Computed values

Calculations on a stack of SiO2 on Si(001) (model 3) (interface 1) with r2SCAN meta-GGA (remark: one small model of the interface; the same calculation in HSE06 missed its lab check) yield a height of the Si valence band maximum above that of amorphous SiO2 of 2.85 eV and an electron barrier height from the Si CBM to the amorphous SiO2 CBM of 2.76 eV.
With TASK, we obtain for a stack of HfO2/SiO2 on Si(001) (interface 3, the second interface of SiO2 with HfO2) (remark: one small model of the interface; the same calculation in HSE06 missed its lab check) a VBO, E_VBM(a-SiO2) − E_VBM(a-HfO2) of -0.66 eV and an electron barrier height from the amorphous SiO2 CBM to the amorphous HfO2 CBM of -2.52 eV.